Simulation summary

According to r2SCAN, Al4Au3Ba2As (#115) has an electronic density of states near the Fermi level (within about 0.4 eV) of 0.488 states/eV per atom.

At the PBEsol level, Cu3Co3Pt2 (#166) (2/2 superlattice) (remark: doubtful) shows an electronic density of states near the Fermi level (within about 0.4 eV) of 0.805 states/eV per atom.

According to r2SCAN+rVV10, Mo2Ag2CuAl3 (P4mm) (remark: doubtful: the average over energy may be far from the value at the Fermi level itself, and can even change the other way) has an electronic density of states near the Fermi level (within about 0.4 eV) of 0.559 states/eV per atom.

At the HSE06 level, Ir2TiHf (#123) (1/1 superlattice) shows an electronic density of states near the Fermi level (within about 0.4 eV) of 0.566 states/eV per atom.

At the HSE06 level, Al2Ni4Ru2C (#123) shows an electronic density of states near the Fermi level (within about 0.4 eV) of 0.363 states/eV per atom.

At the LDA level, SnHgSe (#67) shows an electronic density of states near the Fermi level (within about 0.4 eV) of 0.165 states/eV per atom.

At the PBEsol level, RhRuHf2 (#123) (1/1 superlattice) shows an electronic density of states near the Fermi level (within about 0.4 eV) of 0.699 states/eV per atom, a Voigt–Reuss–Hill shear modulus of 66.56 GPa, a Hill Young's modulus E_H of 180.2 GPa, a Hill-averaged Poisson ratio of 0.354, an isotropic aggregate V_P of 4.577 km s⁻¹ and a speed of sound (shear waves, polycrystal) of 2.178 km s⁻¹.

At the r2SCAN level, NiRh2ScC (#123) shows an electronic density of states near the Fermi level (within about 0.4 eV) of 0.587 states/eV per atom.

At the r2SCAN level, Pb2Tl2KCs (#99) shows an electronic density of states near the Fermi level (within about 0.4 eV) of 0.364 states/eV per atom.

At the PBEsol level, NiCuO2 (#47) (3/3 superlattice) shows an electronic density of states near the Fermi level (within about 0.4 eV) of 0.555 states/eV per atom, a Voigt–Reuss–Hill shear modulus of 34.92 GPa, a Hill Young's modulus E_H of 98.58 GPa, a Hill-averaged Poisson ratio of 0.412, an isotropic aggregate V_P of 6.053 km s⁻¹ and a speed of sound (shear waves, polycrystal) of 2.346 km s⁻¹.

According to HISS, RuCoFeGe (#216) (1/1 superlattice) has an electronic density of states near the Fermi level (within about 0.4 eV) of 0.150 states/eV per atom, a spin polarization near E_F of 95.88 % and a largest on-site spin moment of 3.395 μ_B.

According to PBEsol, GaCo3Sc4 (#123) has an electronic density of states near the Fermi level (within about 0.4 eV) of 0.543 states/eV per atom, a spin polarization near E_F of 10.83 %, a largest on-site spin moment of 0.502 μ_B, a magnetocrystalline anisotropy per atom (positive favours an easy axis over an easy plane) of 0.001 meV atom⁻¹, a magnetocrystalline anisotropy constant K (K > 0 for an easy axis) of 0.014 MJ/m³ and a μ_orb of the most magnetic element of 0.017 μ_B.

At the PBEsol level, PtCoZr4 (#97) shows an electronic density of states near the Fermi level (within about 0.4 eV) of 1.254 states/eV per atom.

According to N12, Ti2SeS (#164) (2/2 superlattice) has an electronic density of states near the Fermi level (within about 0.4 eV) of 0.571 states/eV per atom.

At the r2SCAN level, Al4CuCoTi4 (#99) (2/2 superlattice) shows an electronic density of states near the Fermi level (within about 0.4 eV) of 0.715 states/eV per atom.

At the r2SCAN level, Mg4CoCu3 (P4/mmm) shows an electronic density of states near the Fermi level (within about 0.4 eV) of 0.348 states/eV per atom, a spin polarization near E_F of -10.97 %, a largest on-site spin moment of 1.574 μ_B and a μ_orb of the most magnetic element of 0.077 μ_B.